Relaxed structures from a DFT study of Mn on Si's site at the Frank partial of interstitial type in Si (Fd-3m)

They can include metastable forms and reference structures, such as a clean host or a free molecule. Learned potentials proposed many of the starting structures, and made any amorphous part.

The defect in the dipole's cell (MnSi623, charge -1, net moment 4 μB), relaxed in r2SCAN:
624
Lattice="20.0514 -20.3168 -0.0005 20.2121 20.3168 -0.0013 0 0 15.3992" pbc="T T T"
Si 25.353 -12.395 0.016
Si 25.37 -10.054 0.05
Si 18.648 -9.761 0.019
Si 14.115 -9.167 0.007
Si 20.897 -9.009 0.035
Si 14.138 -6.774 0.043
Si 27.834 2.863 0.047
Si 25.561 6.797 0.033
Si 18.798 9.019 0.034
Si 25.577 9.187 -0.001
Si 21.045 9.772 0.013
Si 14.334 12.396 0.02
Si 27.653 -9.527 0.09
Si 27.656 -7.149 0.1
Si 20.929 -6.657 0.07
Si 29.93 -6.611 0.084
Si 23.208 -5.965 0.087
Si 16.373 -5.899 0.064
Si 29.938 -4.244 0.136
Si 23.265 -3.587 0.121
Si 16.391 -3.518 0.112
Si 25.55 -2.869 0.146
Si 11.803 -2.813 0.119
Si 18.671 -2.738 0.118
Si 21.042 2.751 0.114
Si 23.319 3.534 0.102
Si 16.454 3.601 0.13
Si 23.329 5.915 0.055
Si 16.495 5.977 0.091
Si 9.776 6.559 0.124
Si 18.774 6.668 0.07
Si 12.041 7.137 0.109
Si 12.038 9.517 0.09
Si 14.322 10.052 0.052
Si 18.721 -0.365 0.18
Si 25.463 -0.437 0.184
Si 20.999 0.377 0.175
Si 14.167 2.892 0.159
Si 9.756 4.163 0.172
Si 14.178 0.47 0.273
Si 11.917 -0.296 0.424
Si 27.645 0.414 0.35
Si 8.297 -1.337 1.476
Si 6.009 -1.134 1.603
Si 31.227 1.268 1.618
Si 33.666 -1.14 1.728
Si 5.948 1.127 1.66
Si 33.545 1.115 1.683
Si 3.837 1.956 1.748
Si 22.08 18.351 1.741
Si 19.733 -19.148 1.765
Si 6.385 -4.764 1.843
Si 8.504 -3.632 1.841
Si 35.796 -1.945 1.774
Si 37.796 1.975 1.753
Si 22.127 16.01 1.839
Si 19.932 19.158 1.765
Si 24.113 -16.061 1.874
Si 17.552 -15.999 1.85
Si 19.747 -15.204 1.864
Si 26.439 -13.252 1.941
Si 13.064 -13.225 1.877
Si 19.75 -12.872 1.902
Si 15.25 -12.241 1.895
Si 21.985 -12.142 1.92
Si 15.27 -9.881 1.929
Si 10.809 -9.572 1.895
Si 17.5 -9.02 1.947
Si 10.857 -7.193 1.89
Si 33.324 -4.738 1.906
Si 35.616 -4.251 1.876
Si 31.137 3.608 1.853
Si 6.358 4.74 1.898
Si 33.27 4.758 1.852
Si 28.838 7.218 1.891
Si 22.194 9.033 1.941
Si 28.886 9.596 1.892
Si 24.421 9.896 1.921
Si 17.704 12.153 1.919
Si 24.429 12.252 1.887
Si 19.937 12.885 1.897
Si 26.613 13.227 1.868
Si 13.248 13.253 1.945
Si 19.933 15.216 1.859
Si 28.739 -10.443 2.019
Si 22.015 -9.806 1.956
Si 24.29 -9.176 1.976
Si 30.999 -7.506 2.023
Si 24.327 -6.81 2.003
Si 17.525 -6.657 1.984
Si 26.605 -6.176 2.02
Si 12.98 -6.032 1.971
Si 19.789 -5.879 1.999
Si 26.722 -3.767 2.036
Si 12.972 -3.595 2.033
Si 19.83 -3.514 2.037
Si 29.026 -3.131 2.03
Si 22.122 -2.781 2.049
Si 15.234 -2.737 2.044
Si 24.484 2.751 2.03
Si 19.888 3.528 2.036
Si 26.741 3.621 2.016
Si 19.918 5.893 1.997
Si 26.717 6.054 1.963
Si 13.107 6.203 2.038
Si 22.179 6.671 1.978
Si 15.388 6.824 2.013
Si 8.692 7.495 2.034
Si 15.409 9.187 1.98
Si 17.684 9.817 1.956
Si 10.956 10.436 2.019
Mn 29.07 -0.577 2.101
Si 22.156 -0.404 2.108
Si 17.579 0.42 2.113
Si 24.432 0.351 2.143
Si 17.6 2.797 2.057
Si 10.79 3.155 2.132
Si 13.071 3.797 2.075
Si 15.311 -0.342 2.17
Si 10.876 0.718 2.425
Si 8.823 -0.066 3.338
Si 5.029 -1.924 3.55
Si 30.803 0.08 3.626
Si 7.147 1.597 3.58
Si 34.621 1.928 3.579
Si 20.747 -18.343 3.693
Si 32.504 -1.589 3.682
Si 2.874 -1.156 3.656
Si 36.828 -1.146 3.684
Si 2.835 1.156 3.672
Si 36.782 1.168 3.662
Si 18.916 18.355 3.692
Si 20.825 -16.001 3.783
Si 23.042 -15.262 3.801
Si 16.451 -15.233 3.777
Si 16.425 -12.909 3.815
Si 23.076 -12.948 3.841
Si 18.64 -12.098 3.83
Si 11.957 -10.228 3.822
Si 9.709 -6.538 3.805
Si 5.18 -4.213 3.759
Si 9.728 -4.148 3.789
Si 32.244 -3.887 3.837
Si 7.441 3.882 3.82
Si 29.969 4.195 3.808
Si 34.492 4.222 3.765
Si 29.989 6.576 3.812
Si 32.123 7.726 3.807
Si 25.578 9.188 3.849
Si 27.74 10.254 3.818
Si 21.049 12.113 3.825
Si 27.785 12.618 3.797
Si 23.261 12.925 3.808
Si 16.612 12.956 3.841
Si 23.224 15.246 3.769
Si 16.641 15.27 3.802
Si 18.855 16.012 3.78
Si 25.355 -12.39 3.866
Si 25.375 -10.047 3.898
Si 18.654 -9.755 3.867
Si 27.658 -9.515 3.938
Si 14.118 -9.163 3.857
Si 20.904 -9.002 3.884
Si 27.661 -7.132 3.944
Si 14.139 -6.771 3.892
Si 20.941 -6.648 3.918
Si 23.224 -5.954 3.93
Si 16.375 -5.898 3.913
Si 23.326 3.533 3.947
Si 23.331 5.914 3.905
Si 16.495 5.978 3.941
Si 18.775 6.668 3.919
Si 25.563 6.797 3.884
Si 18.798 9.02 3.883
Si 12.037 9.518 3.942
Si 21.046 9.772 3.863
Si 14.321 10.052 3.903
Si 14.334 12.396 3.869
Si 29.928 -6.561 3.966
Si 29.931 -4.174 3.961
Si 23.299 -3.573 3.957
Si 16.393 -3.517 3.96
Si 25.603 -2.863 3.959
Si 11.802 -2.813 3.968
Si 18.674 -2.737 3.965
Si 18.727 -0.365 4.028
Si 25.715 -0.436 4.032
Si 21.006 0.377 4.02
Si 21.047 2.75 3.962
Si 14.166 2.892 4.009
Si 27.923 2.87 3.966
Si 16.454 3.602 3.979
Si 9.755 4.163 4.022
Si 9.775 6.56 3.974
Si 12.04 7.138 3.96
Si 28.071 0.386 4.146
Si 14.178 0.471 4.122
Si 11.915 -0.296 4.274
Si 8.294 -1.336 5.326
Si 6.006 -1.134 5.453
Si 5.945 1.127 5.511
Si 33.739 1.145 5.528
Si 31.475 1.406 5.453
Si 19.73 -19.145 5.613
Si 35.858 -1.953 5.622
Si 33.754 -1.118 5.57
Si 3.834 1.957 5.598
Si 37.792 1.978 5.6
Si 22.078 18.354 5.59
Si 19.929 19.16 5.614
Si 24.112 -16.06 5.723
Si 17.55 -15.996 5.698
Si 19.747 -15.203 5.712
Si 13.086 -13.197 5.729
Si 15.267 -12.225 5.746
Si 10.81 -9.571 5.746
Si 10.858 -7.193 5.74
Si 6.385 -4.763 5.693
Si 35.627 -4.253 5.728
Si 8.504 -3.632 5.691
Si 31.196 3.694 5.716
Si 6.357 4.741 5.748
Si 33.316 4.796 5.709
Si 28.838 7.223 5.746
Si 28.886 9.6 5.745
Si 24.429 12.252 5.737
Si 19.937 12.885 5.746
Si 26.613 13.228 5.718
Si 19.933 15.217 5.708
Si 22.126 16.012 5.688
Si 26.44 -13.25 5.79
Si 19.752 -12.871 5.751
Si 21.987 -12.141 5.768
Si 15.278 -9.869 5.778
Si 22.015 -9.804 5.805
Si 24.291 -9.174 5.825
Si 17.507 -9.013 5.796
Si 17.53 -6.651 5.833
Si 12.981 -6.031 5.82
Si 19.795 -5.874 5.845
Si 33.334 -4.739 5.755
Si 19.918 5.893 5.846
Si 26.716 6.064 5.818
Si 22.18 6.671 5.826
Si 22.195 9.033 5.79
Si 15.409 9.187 5.829
Si 17.683 9.818 5.805
Si 24.421 9.896 5.771
Si 17.703 12.154 5.768
Si 13.253 13.253 5.796
Si 28.74 -10.438 5.867
Si 31.002 -7.501 5.874
Si 24.322 -6.808 5.854
Si 26.603 -6.187 5.873
Si 26.653 -3.775 5.898
Si 12.972 -3.595 5.882
Si 19.84 -3.51 5.88
Si 28.931 -3.129 5.937
Si 22.137 -2.78 5.884
Si 15.235 -2.737 5.892
Si 22.196 -0.403 5.926
Si 24.496 0.348 5.935
Si 17.601 2.797 5.904
Si 24.491 2.751 5.873
Si 19.89 3.528 5.882
Si 26.737 3.634 5.87
Si 13.069 3.797 5.924
Si 13.107 6.204 5.888
Si 15.387 6.824 5.862
Si 8.692 7.498 5.883
Si 10.957 10.439 5.871
Si 15.311 -0.342 6.018
Si 17.58 0.42 5.958
Si 10.789 3.155 5.981
Si 28.84 -0.669 6.247
Si 10.872 0.717 6.274
Si 8.82 -0.065 7.188
Si 30.869 0.08 7.253
Si 5.027 -1.923 7.401
Si 7.143 1.597 7.431
Si 20.742 -18.343 7.546
Si 32.545 -1.583 7.481
Si 2.871 -1.156 7.507
Si 36.848 -1.145 7.546
Si 2.83 1.157 7.523
Si 36.826 1.169 7.538
Si 34.682 1.946 7.469
Si 20.823 -16 7.633
Si 16.467 -15.224 7.633
Si 5.18 -4.212 7.608
Si 9.728 -4.148 7.639
Si 34.513 4.237 7.628
Si 27.784 12.62 7.648
Si 23.223 15.248 7.618
Si 18.86 16.011 7.632
Si 18.931 18.354 7.551
Si 23.041 -15.262 7.651
Si 16.433 -12.903 7.668
Si 23.076 -12.948 7.691
Si 25.356 -12.389 7.715
Si 18.644 -12.096 7.681
Si 11.957 -10.23 7.673
Si 25.375 -10.045 7.748
Si 18.654 -9.755 7.718
Si 14.119 -9.163 7.706
Si 20.902 -9.005 7.734
Si 14.14 -6.771 7.742
Si 9.709 -6.538 7.655
Si 32.253 -3.874 7.675
Si 7.44 3.882 7.67
Si 29.963 4.18 7.657
Si 29.984 6.568 7.664
Si 25.56 6.801 7.737
Si 32.122 7.723 7.656
Si 18.797 9.02 7.731
Si 25.576 9.191 7.701
Si 21.044 9.774 7.71
Si 27.739 10.256 7.67
Si 21.049 12.114 7.674
Si 14.337 12.395 7.72
Si 23.26 12.928 7.656
Si 16.615 12.955 7.693
Si 16.645 15.269 7.656
Si 27.66 -9.515 7.789
Si 27.659 -7.131 7.798
Si 20.932 -6.653 7.768
Si 29.923 -6.551 7.808
Si 23.212 -5.964 7.783
Si 16.376 -5.897 7.761
Si 29.938 -4.15 7.841
Si 23.263 -3.586 7.816
Si 16.395 -3.517 7.807
Si 25.55 -2.878 7.834
Si 11.802 -2.813 7.817
Si 18.677 -2.737 7.809
Si 21.024 0.376 7.847
Si 21.047 2.749 7.807
Si 27.895 2.836 7.806
Si 23.325 3.529 7.791
Si 16.452 3.601 7.825
Si 23.331 5.912 7.752
Si 16.495 5.977 7.788
Si 9.775 6.561 7.823
Si 18.773 6.669 7.766
Si 12.04 7.138 7.81
Si 12.038 9.519 7.792
Si 14.322 10.052 7.753
Si 25.542 -0.453 7.938
Si 18.737 -0.365 7.865
Si 14.165 2.89 7.856
Si 9.754 4.163 7.872
Si 14.175 0.469 7.968
Si 11.914 -0.297 8.121
Si 27.799 0.312 8.107
Si 8.293 -1.336 9.176
Si 31.384 1.347 9.236
Si 6.004 -1.134 9.304
Si 33.735 -1.114 9.411
Si 5.941 1.127 9.362
Si 33.671 1.148 9.352
Si 22.083 18.352 9.446
Si 19.743 -19.146 9.478
Si 6.384 -4.761 9.543
Si 8.504 -3.631 9.541
Si 35.843 -1.947 9.468
Si 3.828 1.956 9.451
Si 37.81 1.979 9.476
Si 22.13 16.011 9.54
Si 19.936 19.159 9.473
Si 24.111 -16.061 9.574
Si 17.557 -15.995 9.554
Si 19.751 -15.203 9.565
Si 26.439 -13.251 9.64
Si 13.079 -13.207 9.579
Si 19.752 -12.871 9.603
Si 15.262 -12.231 9.596
Si 21.987 -12.142 9.62
Si 15.274 -9.874 9.629
Si 10.81 -9.572 9.596
Si 17.503 -9.017 9.646
Si 10.858 -7.193 9.59
Si 33.329 -4.734 9.602
Si 35.624 -4.249 9.576
Si 31.185 3.651 9.556
Si 6.356 4.741 9.598
Si 33.303 4.783 9.559
Si 28.837 7.219 9.597
Si 22.192 9.035 9.637
Si 28.886 9.597 9.595
Si 24.416 9.905 9.617
Si 17.706 12.151 9.619
Si 24.426 12.259 9.585
Si 19.939 12.884 9.598
Si 26.612 13.23 9.567
Si 13.252 13.256 9.643
Si 19.937 15.215 9.56
Si 28.739 -10.439 9.718
Si 22.012 -9.807 9.656
Si 24.288 -9.179 9.676
Si 30.999 -7.491 9.722
Si 24.313 -6.815 9.706
Si 17.524 -6.655 9.683
Si 26.594 -6.197 9.727
Si 12.981 -6.032 9.67
Si 19.787 -5.88 9.697
Si 12.973 -3.595 9.731
Si 19.823 -3.516 9.733
Si 22.111 -2.786 9.744
Si 15.235 -2.738 9.74
Si 24.469 2.752 9.729
Si 19.884 3.528 9.726
Si 26.728 3.616 9.719
Si 19.914 5.893 9.692
Si 26.714 6.055 9.663
Si 13.109 6.199 9.735
Si 22.175 6.673 9.671
Si 15.388 6.821 9.712
Si 8.692 7.497 9.733
Si 15.411 9.184 9.678
Si 17.685 9.816 9.655
Si 10.955 10.444 9.717
Si 26.631 -3.788 9.756
Si 28.91 -3.148 9.809
Si 22.132 -0.408 9.795
Si 17.578 0.419 9.796
Si 24.397 0.354 9.832
Si 17.597 2.796 9.751
Si 10.79 3.154 9.83
Si 13.071 3.793 9.773
Si 15.31 -0.342 9.861
Si 28.816 -0.708 10.106
Si 10.876 0.716 10.124
Si 8.823 -0.066 11.037
Si 30.842 0.071 11.096
Si 5.029 -1.923 11.254
Si 32.526 -1.589 11.323
Si 7.147 1.597 11.278
Si 34.621 1.93 11.31
Si 20.744 -18.344 11.411
Si 2.873 -1.157 11.363
Si 36.83 -1.145 11.397
Si 2.832 1.156 11.382
Si 36.781 1.168 11.383
Si 18.918 18.355 11.402
Si 20.824 -16.001 11.487
Si 23.042 -15.263 11.503
Si 16.457 -15.232 11.483
Si 16.426 -12.91 11.518
Si 23.075 -12.949 11.542
Si 18.639 -12.101 11.531
Si 11.955 -10.233 11.523
Si 9.709 -6.537 11.504
Si 5.18 -4.212 11.46
Si 9.729 -4.147 11.488
Si 32.245 -3.88 11.525
Si 7.441 3.881 11.518
Si 29.958 4.162 11.5
Si 34.5 4.225 11.478
Si 29.986 6.555 11.51
Si 32.119 7.719 11.506
Si 25.572 9.199 11.542
Si 27.738 10.257 11.518
Si 21.05 12.113 11.526
Si 27.784 12.62 11.497
Si 23.26 12.926 11.509
Si 16.615 12.955 11.54
Si 23.224 15.247 11.471
Si 16.645 15.269 11.502
Si 18.859 16.012 11.48
Si 25.355 -12.392 11.566
Si 25.372 -10.048 11.6
Si 18.649 -9.76 11.568
Si 27.657 -9.52 11.64
Si 14.116 -9.166 11.557
Si 20.897 -9.01 11.584
Si 14.137 -6.774 11.592
Si 20.926 -6.658 11.619
Si 23.205 -5.97 11.635
Si 16.372 -5.9 11.612
Si 23.303 3.539 11.64
Si 23.321 5.92 11.599
Si 16.496 5.976 11.64
Si 18.775 6.667 11.618
Si 25.549 6.813 11.572
Si 18.798 9.018 11.583
Si 12.04 9.511 11.632
Si 21.045 9.772 11.562
Si 14.323 10.05 11.6
Si 14.338 12.393 11.565
Si 27.654 -7.137 11.651
Si 29.919 -6.557 11.662
Si 29.929 -4.156 11.711
Si 23.249 -3.593 11.668
Si 16.388 -3.52 11.66
Si 25.534 -2.885 11.691
Si 11.804 -2.813 11.667
Si 18.666 -2.739 11.664
Si 18.703 -0.367 11.717
Si 20.969 0.378 11.703
Si 21.029 2.752 11.656
Si 27.882 2.828 11.656
Si 14.167 2.89 11.707
Si 16.454 3.6 11.677
Si 9.755 4.162 11.721
Si 9.775 6.559 11.673
Si 12.042 7.133 11.655
Si 25.511 -0.46 11.789
Si 14.182 0.469 11.819
Si 11.919 -0.296 11.971
Si 27.772 0.295 11.95
Si 8.298 -1.336 13.025
Si 31.331 1.322 13.117
Si 6.011 -1.134 13.154
Si 5.951 1.127 13.212
Si 33.625 1.137 13.213
Si 19.713 -19.147 13.329
Si 35.821 -1.948 13.319
Si 33.706 -1.124 13.267
Si 3.841 1.956 13.3
Si 37.769 1.973 13.327
Si 22.074 18.353 13.297
Si 19.923 19.159 13.325
Si 24.113 -16.061 13.424
Si 17.547 -16 13.404
Si 19.744 -15.207 13.415
Si 13.073 -13.216 13.429
Si 15.256 -12.236 13.446
Si 10.808 -9.573 13.445
Si 10.857 -7.194 13.439
Si 6.386 -4.763 13.393
Si 33.334 -4.744 13.446
Si 35.625 -4.252 13.422
Si 8.505 -3.632 13.391
Si 31.172 3.636 13.407
Si 6.358 4.739 13.448
Si 33.292 4.773 13.409
Si 28.835 7.217 13.44
Si 28.886 9.595 13.441
Si 24.429 12.252 13.437
Si 19.937 12.885 13.448
Si 26.613 13.228 13.417
Si 19.933 15.216 13.41
Si 22.126 16.012 13.391
Si 26.439 -13.253 13.49
Si 19.747 -12.875 13.453
Si 21.982 -12.146 13.47
Si 15.272 -9.878 13.479
Si 22.008 -9.811 13.506
Si 24.283 -9.184 13.527
Si 17.5 -9.02 13.496
Si 17.522 -6.658 13.534
Si 12.98 -6.032 13.521
Si 19.784 -5.883 13.548
Si 26.695 3.658 13.538
Si 19.916 5.892 13.546
Si 26.701 6.078 13.493
Si 22.177 6.672 13.527
Si 22.193 9.034 13.49
Si 15.409 9.186 13.529
Si 17.684 9.817 13.505
Si 24.42 9.896 13.471
Si 17.704 12.153 13.469
Si 13.254 13.247 13.488
Si 28.739 -10.445 13.568
Si 31.007 -7.526 13.556
Si 24.308 -6.821 13.558
Si 26.588 -6.205 13.58
Si 26.621 -3.797 13.609
Si 12.972 -3.595 13.583
Si 19.82 -3.519 13.586
Si 22.107 -2.787 13.598
Si 15.234 -2.738 13.593
Si 22.096 -0.409 13.63
Si 17.598 2.797 13.606
Si 24.45 2.759 13.567
Si 19.886 3.528 13.584
Si 13.071 3.796 13.624
Si 13.108 6.203 13.586
Si 15.388 6.823 13.562
Si 8.692 7.494 13.583
Si 10.959 10.422 13.557
Si 28.895 -3.16 13.677
Si 15.31 -0.342 13.719
Si 17.577 0.42 13.661
Si 24.341 0.359 13.659
Si 10.791 3.155 13.681
Si 28.734 -0.711 13.976
Si 10.879 0.717 13.973
Si 8.826 -0.067 14.887
Si 30.772 0.006 14.977
Si 5.031 -1.924 15.1
Si 7.152 1.597 15.13
Si 20.748 -18.344 15.245
Si 32.494 -1.615 15.179
Si 2.876 -1.157 15.207
Si 36.81 -1.148 15.25
Si 2.836 1.156 15.222
Si 36.743 1.165 15.243
Si 34.567 1.914 15.183
Si 20.824 -16.002 15.334
Si 16.448 -15.238 15.333
Si 5.18 -4.213 15.309
Si 9.729 -4.148 15.339
Si 29.936 4.159 15.34
Si 34.489 4.215 15.328
Si 27.785 12.618 15.346
Si 23.224 15.246 15.319
Si 18.854 16.012 15.331
Si 18.903 18.356 15.253
Si 23.041 -15.264 15.351
Si 23.073 -12.951 15.391
Si 16.421 -12.914 15.368
Si 18.635 -12.103 15.381
Si 11.954 -10.234 15.371
Si 9.709 -6.538 15.354
Si 32.24 -3.91 15.364
Si 7.442 3.882 15.369
Si 29.981 6.552 15.357
Si 32.114 7.717 15.353
Si 27.74 10.254 15.367
Si 21.049 12.113 15.375
Si 23.261 12.925 15.358
Si 16.612 12.957 15.391
Si 16.64 15.271 15.354
